CoCu [P6_3/mmc] by DFT-PBEsol => density of states within about 0.2 eV of the Fermi level 1.051 states/eV per atom, mean Fermi velocity 3.088 10⁵ m/s, spin polarisation near the Fermi level -66.77 %, largest spin moment on one atom 1.526 μB
TaVN2 [Amm2], +0.8% biaxial strain in the (001) plane by SCAN => density of states within about 0.2 eV of the Fermi level 0.080 states/eV per atom